When CCC(ads) on Rh(211) is calculated with rev-vdW-DF2, the shortest bond from adsorbate C to surface Rh is 1.92 Å and the longest C-C bond length within the adsorbate is 1.42 Å.